We ran r2SCAN+rVV10 on the band of the symmetric C-H stretch of CH3 bonded to Si (3 modes per cell) at the reacting site before the step O-SiMe3* + InMe3 → O-InMe2* + SiMe4 (earlier: SiMe3(NMe2) binds at O-H and loses NMe2 as HNMe2) on α-cristobalite SiO2(101) with 4.9 single silanols per nm² (1.6 nm² cell) (remark: not checked against measurements) and found that its integrated IR absorption intensity per cell, polarised along the surface normal is 2.2 km/mol.
When the band of the O-H stretch of OH bonded to Si (5 modes per cell) at the reacting site before the step O-H* + MoO2Cl2 → O-MoO2Cl* + HCl on OH–Si(111) with one OH on every atop site (cell covering 1.2 square nanometres) is calculated with rev-vdW-DF2 (remark: not checked against measurements; an idealized termination), the integrated IR absorption intensity per cell, polarised along the surface normal is 68 km/mol.
When the band of the wag of NH2 bonded to Hf and Si (the highest in wavenumber of 3 such; one mode per cell) at the reacting site after the step N-HfCl3* + N2H4 → N-HfCl2(NHNH2)* + HCl (earlier: HfCl4 binds at N-H and loses Cl as HCl) on (0001) face of beta-Si3N4 carrying 6.0 NH2 sites and 6.0 NH sites per nm² (cell covering 1.5 square nanometres) is calculated with rev-vdW-DF2 (remark: not checked against measurements; the product may have lower forms), the integrated IR absorption intensity per cell, polarised along the surface normal is 21 km/mol.